{"formula": "HfSe₄Ti", "sg": "P2/m", "xc": "LDA", "remark": "doubtful: it includes the strain energy of another functional's geometry", "enthalpy of mixing ΔH_mix from the P3̄m1 end members HfSe₂ and TiSe₂ [meV/atom]": 18.98}
{"formula": "HfSe₈Ti₃", "sg": "P3̄m1", "xc": "LDA", "remark": "doubtful: it includes the strain energy of another functional's geometry", "enthalpy of mixing ΔH_mix from the P3̄m1 end members HfSe₂ and TiSe₂ [meV/atom]": 13.37}
{"formula": "Hf3TiSe8", "sg": "P-3m1", "xc": "optPBE-vdW", "enthalpy of mixing ΔH_mix from the P3̄m1 end members HfSe₂ and TiSe₂ [meV/atom]": 10.93}